{"compound": "SrCdOS", "space_group": "P63mc", "method": "r²SCAN", "vibrational free energy (50 K) [meV/atom]": 37, "vibrational free energy (100 K) [meV/atom]": 33, "vibrational free energy (200 K) [meV/atom]": 15, "vibrational free energy (298 K) [meV/atom]": -14, "vibrational free energy (600 K) [meV/atom]": -142, "vibrational free energy (1000 K) [meV/atom]": -372}
{"compound": "BaZnAsF", "space_group": "P4/nmm", "system": "electrons", "method": "r²SCAN + SOC", "remark": "The undoped crystal's own electrons and holes change the coefficient by 10 μV/K or more up to 10¹⁸ per cm³ at 600 K and up to 10¹⁹ at 900 K, and the second set's often at heavier doping and lower temperature too. Those values hang on the gap, and on giving electrons and holes the same relaxation time. r2SCAN usually makes a gap too narrow. HSE06 gives these bands a gap of 0.91 eV", "Seebeck coefficient at 300 K (doping 1e+18 per cm³) [μV/K]": -378, "Seebeck coefficient at 300 K (doping 1e+19 per cm³) [μV/K]": -192, "Seebeck coefficient at 300 K (doping 1e+20 per cm³) [μV/K]": -49}
{"compound": "Cd4 O1 S3", "space_group": "#31", "system": "at a temperature of 300 K", "method": "r²SCAN", "cubic forces at classical thermal displacements percent of harmonic": 25, "four phonon percent of heat carrying phonons scattering": 21, "tunnelling percent of conductivity": 2}
{"compound": "Sr2TiO3F2", "space_group": "P4/nmm", "system": "electrons", "method": "r²SCAN + SOC", "highest power factor over relaxation time (300 K) [×10¹⁰ W/(m K² s)]": 7.3, "highest power factor over relaxation time (600 K) [×10¹⁰ W/(m K² s)]": 14, "highest power factor over relaxation time (900 K) [×10¹⁰ W/(m K² s)]": 20}
{"compound": "Ag1 O5 P1 Sn1", "space_group": "#15", "system": "at a temperature of 600 K", "method": "r²SCAN", "lattice thermal conductivity [W/(m K)]": 1.4, "isotopically pure lattice thermal conductivity [W/(m K)]": 1.4, "lattice thermal conductivity in 100 nm grains [W/(m K)]": 1.3, "lattice thermal diffusivity [mm²/s]": 0.46, "isochoric heat capacity [MJ/(m³ K)]": 2.96, "heat capacity weighted anharmonic linewidth percent of frequency": 6.7}
{"compound": "Fe1 Ni8", "space_group": "#139", "method": "r²SCAN", "remark": "without LO-TO splitting", "top optical phonon [cm-1]": 284}
{"compound": "Ge1 P1 Sb1", "space_group": "#6", "method": "r²SCAN+rVV10 and r²SCAN", "remark": "signs depend on the cell's orientation", "piezoelectric stress coefficient (e31) [C/m²]": 0.03, "piezoelectric stress coefficient (e32) [C/m²]": -0.11, "piezoelectric stress coefficient (e33) [C/m²]": 0.57, "piezoelectric stress coefficient (e35) [C/m²]": -0.01}
{"compound": "Ba3 Si2 Sr1", "space_group": "#26", "method": "r²SCAN", "remark": "without LO-TO splitting", "top optical phonon [cm-1]": 221}
{"compound": "BaCr(PO4)2", "space_group": "P-3", "method": "r²SCAN+U and HSE06", "strongest infrared line [cm-1]": 945, "strongest infrared line's intensity [km/mol]": 7490, "total infrared intensity [km/mol]": 14526, "highest polar longitudinal frequency [cm-1]": 1152}
{"compound": "caesium silver antimony chloride double perovskite", "space_group": "#225", "method": "r²SCAN+rVV10", "mean phonon frequency (Cs) [cm-1]": 45, "mean phonon frequency (Ag) [cm-1]": 84, "mean phonon frequency (Sb) [cm-1]": 123, "mean phonon frequency (Cl) [cm-1]": 122}
{"compound": "Pd3Ag2As2", "space_group": "C2/m", "system": "Pd 3d core level, reference: palladium, in space group 225", "method": "r²SCAN", "binding energy from the Fermi level [eV]": 336.29, "binding energy shift [eV]": 1.21, "initial state part of the shift [eV]": 0.60, "screening part of the shift [eV]": 0.61}
{"compound": "PtGeSe", "space_group": "Pca21", "method": "r²SCAN", "percent change of axes for 1 percent of volume (a)": 0.32, "percent change of axes for 1 percent of volume (b)": 0.36, "percent change of axes for 1 percent of volume (c)": 0.32}
{"compound": "Ba4 O8 Rh1 Sb1", "space_group": "#65", "system": "at a temperature of 600 K", "method": "r²SCAN", "cubic forces at classical thermal displacements percent of harmonic": 25, "four phonon percent of heat carrying phonons scattering": 13, "tunnelling percent of conductivity": 21}
{"compound": "Bi1 La1 O3", "space_group": "#62", "system": "holes", "method": "r²SCAN + SOC", "Seebeck coefficient at 600 K (doping 1e+18 per cm³) [μV/K]": 622, "Seebeck coefficient at 600 K (doping 1e+19 per cm³) [μV/K]": 424, "Seebeck coefficient at 600 K (doping 1e+20 per cm³) [μV/K]": 232, "Seebeck coefficient at 600 K (doping 1e+21 per cm³) [μV/K]": 81}
{"compound": "O6 Pd3 Zn1", "space_group": "#65", "method": "r²SCAN", "nearest neighbours (Pd–O) [Å]": 1.95, "nearest neighbours (Zn–O) [Å]": 2.15}
{"compound": "O7 Rb6 Si2", "space_group": "#14", "method": "r²SCAN", "energy of formation [eV/atom]": -2.32}
{"compound": "AlB2-type magnesium diboride", "method": "HSE06 + SOC", "undoped carriers of each sign (300 K) [per cm³]": 7.9e+21, "undoped carriers of each sign (600 K) [per cm³]": 7.9e+21, "undoped carriers of each sign (900 K) [per cm³]": 7.9e+21}
{"compound": "beta-cadmium diphosphide", "method": "r²SCAN + SOC", "undoped Seebeck coefficient (a, 900 K) [μV/K]": -490}
{"compound": "Cu2 Ge1 Hg1 S2 Se2", "space_group": "#5", "method": "r²SCAN", "mean phonon frequency [cm-1]": 164, "Debye temperature of the mean phonon frequency [K]": 314, "widest phonon gap [cm-1]": 44, "zero point energy [meV/atom]": 30.4, "isochoric specific heat at 298 K [J/(g K)]": 0.300}
{"compound": "Cr1 Ge3 La1", "space_group": "#194", "method": "r²SCAN", "remark": "may be too low, without LO-TO splitting", "highest phonon frequency [cm-1]": 275}
{"compound": "MoO2Br2", "space_group": "Cc", "system": "electrons", "method": "HSE06 + SOC", "Seebeck coefficient at 900 K (doping 1e+18 per cm³) [μV/K]": -750, "Seebeck coefficient at 900 K (doping 1e+19 per cm³) [μV/K]": -552, "Seebeck coefficient at 900 K (doping 1e+20 per cm³) [μV/K]": -357, "Seebeck coefficient at 900 K (doping 1e+21 per cm³) [μV/K]": -190}
{"compound": "tellurium(IV) oxide", "space_group": "#15", "system": "conduction-band electrons", "method": "r²SCAN + SOC", "highest power factor over relaxation time (300 K) [×10¹⁰ W/(m K² s)]": 8.2, "highest power factor over relaxation time (600 K) [×10¹⁰ W/(m K² s)]": 29, "highest power factor over relaxation time (900 K) [×10¹⁰ W/(m K² s)]": 54}
{"compound": "C1 Pr1 Rh3", "space_group": "#221", "method": "HSE", "undoped Seebeck coefficient with scattering by density of states (300 K) [μV/K]": 4, "undoped Seebeck coefficient with scattering by density of states (600 K) [μV/K]": 8, "undoped Seebeck coefficient with scattering by density of states (900 K) [μV/K]": 13}
{"compound": "Ba2PdF6", "space_group": "Cmce", "method": "HSE", "electronic permittivity": 2.36, "refractive index": 1.54, "birefringence": 0.025, "reflectance below the gap": 0.045, "electronic polarisability [Å³ per formula unit]": 12.2}